DFT results

gas-phase dissociation ZnMe(StBu)⁺ → Zn(StBu) + CH3⁺
functional: ωB97M-V//ωB97X-D3(BJ)
remark: not checked against measurements
D(0 K): 4.59 eV

gaseous CaCl2, name: calcium dichloride
functional: ωB97M-V//ωB97X-D3(BJ)
Cl 3p character of the orbital vacated on vertical ionization: 99 %
RMS radius of the vertically ionized orbital: 2.6 Å